## germanium-doped cubic SrTiO₃ (space group Pm-3m), 6.25% Ti-site substitution, 1.0×10²¹ cm⁻³, periodic dopants in the neutral charge state, lattice vectors of the r2SCAN-relaxed undoped host, spin-orbit effects omitted
HSE06 on r2SCAN geometries results
remark: not checked against measurements
doping-induced shift of the lowest level of the split conduction band edge: 0.049 eV
fraction of conduction-band-edge spectral weight in the lowest of the split levels: 83 %
shift with doping of the next-to-lowest level of the split conduction band minimum (CBM): 0.303 eV
spectral weight of the second-lowest level of the split conduction band edge: 12 %

## substitutionally Br-doped HfS₂ (P-3m1, 1.04% of S sites, 3.1×10²⁰ cm⁻³), bulk layered material, ordered neutral dopants, lattice constants fixed at pristine r2SCAN+rVV10 values, SOC neglected
TASK on r2SCAN+rVV10 geometries results
remark: not checked against measurements
doping-induced shift of the lowest level of the split conduction band edge: -0.068 eV
fraction of conduction-band-edge spectral weight in the lowest of the split levels: 23 %
shift with doping of the next-to-lowest level of the split conduction band minimum (CBM): -0.021 eV
spectral weight of the second-lowest level of the split conduction band edge: 58 %
doping-induced shift of the third-lowest sublevel of the split conduction band edge: 0.093 eV
percentage spectral weight of the third-lowest split CBM level: 18 %

## selenium-doped silicon (Fd-3m) with a substitutional dopant concentration of 3.9×10²⁰ cm⁻³ (0.781 at.%), periodic dopants in the neutral charge state, lattice vectors of the r2SCAN-relaxed undoped host, spin-orbit effects omitted
HSE06 on r2SCAN geometries results
remark: not checked against measurements; its carriers are neither clearly free nor bound; the conduction band edge is ill-defined
doping-induced shift of the lowest level of the split conduction band edge: -0.245 eV
fraction of conduction-band-edge spectral weight in the lowest of the split levels: 43 %
shift with doping of the next-to-lowest level of the split conduction band minimum (CBM): 0.048 eV
spectral weight of the second-lowest level of the split conduction band edge: 37 %
doping-induced shift of the third-lowest sublevel of the split conduction band edge: 0.217 eV
percentage spectral weight of the third-lowest split CBM level: 19 %

## GaAlAs₂ (P-4m2) with a substitutional Se concentration of 3.4×10²⁰/cm³ (1.56% of As lattice sites), atomically ordered alloy, neutral dopants on a regular lattice, r2SCAN cell of the dopant-free crystal, SOC off
LAK on r2SCAN geometries results
remark: not checked against measurements
doping-induced shift of the lowest level of the split conduction band edge: -0.090 eV
fraction of conduction-band-edge spectral weight in the lowest of the split levels: 42 %
shift with doping of the next-to-lowest level of the split conduction band minimum (CBM): -0.025 eV
spectral weight of the second-lowest level of the split conduction band edge: 49 %

## AlP (F-43m) with S on 1.56% of the P sites (3.8×10²⁰ cm⁻³), periodic array of neutral dopants, at the undoped r2SCAN lattice, no spin-orbit coupling
LAK on r2SCAN geometries results
remark: not checked against measurements
doping-induced shift of the lowest level of the split conduction band edge: -0.080 eV
fraction of conduction-band-edge spectral weight in the lowest of the split levels: 32 %
shift with doping of the next-to-lowest level of the split conduction band minimum (CBM): -0.003 eV
spectral weight of the second-lowest level of the split conduction band edge: 67 %

## Ge (Fd-3m) doped with 1.56 at.% substitutional V (6.8×10²⁰ cm⁻³), periodic neutral impurities, r2SCAN lattice of the undoped host, spin-orbit coupling neglected, conduction band minimum taken at the L point
TASK on r2SCAN geometries results
remark: not checked against measurements
doping-induced shift of the lowest sublevel of the split conduction band edge (majority spin): -0.030 eV
lowest majority-spin CBM sublevel spectral weight: 7 %
energy change from undoped to doped crystal for the second-lowest majority-spin sublevel of the conduction band minimum: 0.050 eV
spectral weight of level 2 (second-lowest in energy) of the split conduction band edge, majority spin: 69 %
energy shift with doping of the third-lowest level split from the conduction band edge (majority spin): 0.362 eV
w_3 of the split conduction band minimum (majority spin): 12 %

## zinc-doped GaSb (F-43m) with a dopant concentration of 5.5×10²⁰ atoms/cm³ (3.12% of the gallium replaced), non-SOC calculation, ordered array of charge-neutral dopants, undoped r2SCAN+rVV10 cell parameters
LAK on r2SCAN geometries results
remark: not checked against measurements
doping-induced shift of the lowest level of the split conduction band edge: 0.044 eV
fraction of conduction-band-edge spectral weight in the lowest of the split levels: 89 %
shift with doping of the next-to-lowest level of the split conduction band minimum (CBM): 0.255 eV
spectral weight of the second-lowest level of the split conduction band edge: 8 %

## Si₃Ge (P-4m2) with a substitutional O concentration of 7.5×10²⁰/cm³ (2.08% of Si lattice sites), chemically ordered alloy, neutral supercell dopants, site coordinated by 2 Si + 2 Ge, host r2SCAN lattice constants, mm2 site symmetry, SOC neglected
HSE06 on r2SCAN geometries results
remark: not checked against measurements; the conduction band edge is ill-defined
doping-induced shift of the lowest level of the split conduction band edge: -0.138 eV
fraction of conduction-band-edge spectral weight in the lowest of the split levels: 38 %
shift with doping of the next-to-lowest level of the split conduction band minimum (CBM): 0.333 eV
spectral weight of the second-lowest level of the split conduction band edge: 49 %

## sulfur-doped AlAs (F-43m) with a dopant concentration of 3.4×10²⁰ atoms/cm³ (1.56% of the arsenic replaced), periodic dopants in the neutral charge state, lattice vectors of the r2SCAN-relaxed undoped host, spin-orbit effects omitted
LAK on r2SCAN geometries results
remark: not checked against measurements
doping-induced shift of the lowest level of the split conduction band edge: -0.072 eV
fraction of conduction-band-edge spectral weight in the lowest of the split levels: 31 %
shift with doping of the next-to-lowest level of the split conduction band minimum (CBM): -0.011 eV
spectral weight of the second-lowest level of the split conduction band edge: 66 %

## 2H-CdS (P6₃mc) doped with In at 6.25% of the Cd sites (1.2×10²¹ In per cm³), non-SOC calculation, ordered array of charge-neutral dopants, undoped r2SCAN+rVV10 cell parameters
TASK on r2SCAN geometries results
remark: not checked against measurements; its carriers are neither clearly free nor bound; the conduction band edge is ill-defined
doping-induced shift of the lowest sublevel of the split conduction band edge (majority spin): -0.452 eV
lowest majority-spin CBM sublevel spectral weight: 70 %
energy change from undoped to doped crystal for the second-lowest majority-spin sublevel of the conduction band minimum: 0.524 eV
spectral weight of level 2 (second-lowest in energy) of the split conduction band edge, majority spin: 28 %

## GaAlAs2 (P-4m2) with C on 12.5% of the Ga sites (1.4×10²¹ cm⁻³), ordered alloy, periodic array of neutral dopants, at the undoped r2SCAN lattice, no spin-orbit coupling
TASK on r2SCAN geometries results
remark: not checked against measurements; its carriers are neither clearly free nor bound; the conduction band edge is ill-defined
doping-induced shift of the lowest sublevel of the split conduction band edge (majority spin): -1.268 eV
lowest majority-spin CBM sublevel spectral weight: 27 %
energy change from undoped to doped crystal for the second-lowest majority-spin sublevel of the conduction band minimum: -0.131 eV
spectral weight of level 2 (second-lowest in energy) of the split conduction band edge, majority spin: 45 %
energy shift with doping of the third-lowest level split from the conduction band edge (majority spin): 0.631 eV
w_3 of the split conduction band minimum (majority spin): 16 %

## bromine-doped ZnTe (F-43m) with a dopant concentration of 5.6×10²⁰ atoms/cm³ (3.12% of the tellurium replaced), non-SOC calculation, ordered array of charge-neutral dopants, undoped r2SCAN+rVV10 cell parameters
TASK on r2SCAN geometries results
remark: not checked against measurements
doping-induced shift of the lowest level of the split conduction band edge: -0.247 eV
fraction of conduction-band-edge spectral weight in the lowest of the split levels: 66 %
shift with doping of the next-to-lowest level of the split conduction band minimum (CBM): 0.107 eV
spectral weight of the second-lowest level of the split conduction band edge: 30 %

## 4H-SiC:Se (P63mc, 1.56% of C sites, [Se] = 7.6×10²⁰ cm⁻³), supercell with periodic neutral dopants, hexagonal site, 4 nearest-neighbour Si, lattice vectors of the undoped host (r2SCAN), site symmetry m, scalar-relativistic (no SOC)
HSE06 on r2SCAN geometries results
remark: not checked against measurements; another form is close in energy, and other methods may prefer it
doping-induced shift of the lowest level of the split conduction band edge: -1.164 eV
fraction of conduction-band-edge spectral weight in the lowest of the split levels: 12 %
shift with doping of the next-to-lowest level of the split conduction band minimum (CBM): -0.096 eV
spectral weight of the second-lowest level of the split conduction band edge: 16 %
doping-induced shift of the third-lowest sublevel of the split conduction band edge: -0.024 eV
percentage spectral weight of the third-lowest split CBM level: 59 %

## 2H polytype of MoTe₂ (P63/mmc) with sulfur replacing 6.25% of the tellurium (1.6×10²¹ dopant atoms per cm³), bulk layered material, ordered neutral dopants, lattice constants fixed at pristine r2SCAN+rVV10 values, SOC neglected
LAK on r2SCAN+rVV10 geometries results
remark: not checked against measurements; the conduction band edge is ill-defined
doping-induced shift of the lowest level of the split conduction band edge: -0.041 eV
fraction of conduction-band-edge spectral weight in the lowest of the split levels: 44 %
shift with doping of the next-to-lowest level of the split conduction band minimum (CBM): 0.099 eV
spectral weight of the second-lowest level of the split conduction band edge: 51 %

## substitutionally Sb-doped MgZnO₂ (Pmc21, 12.5% of Mg sites, 2.6×10²¹ cm⁻³), ordered alloy, periodic neutral dopants, undoped r2SCAN lattice, site symmetry m, no SOC
r²SCAN results
remark: not checked against measurements; the host is distorted throughout the cell; another form is close in energy, and other methods may prefer it; the conduction band edge is ill-defined
energy shift of the lowest minority-spin split CBM level relative to the undoped host: -2.242 eV
spectral weight w of the lowest-lying sublevel of the minority-spin conduction-band edge: 27 %
shift due to doping of the second-lowest minority-spin level arising from the splitting of the conduction band minimum (CBM): 0.761 eV
spectral weight of the second-lowest CBM-derived level (minority spin): 66 %